{"compound": "Au2In2BiSb", "space_group": "P-4m2", "method": "LDA (VWN)", "density of states within about 0.4 eV of the Fermi energy [states/eV per atom]": 0.405}
{"compound": "cubic Ni₃CuO", "space_group": "Pm3̄m", "system": "Ni_{Cu}⁰, supercell of 40 atoms", "method": "PBEsol+DMFT", "largest local d moment surviving at long times in the paramagnet [μB]": 0.748, "largest instantaneous d-electron local moment [μB]": 1.031}
{"compound": "orthorhombic BiAsS₃", "space_group": "Pnma", "system": "(010)-oriented surface, 5.7 Å thick", "method": "DFT (LDA)", "theoretical min. direct gap [eV]": 0.748}
{"compound": "orthorhombic Ir₂Rh", "space_group": "Immm", "system": "(001)-oriented surface, 12.1 Å thick", "method": "HISS", "density of states within about 0.2 eV of the Fermi energy [states/eV per atom]": 0.745}